Benchmark for Ca2InTaO6 (P21/c)

Static dielectric constant. Calculations give 23.5 with DFT (r2SCAN), 25.7 with DFT-PBEsol and 22.8 with r2SCANh. In the lab it is 24 (ceramic, at microwave frequency).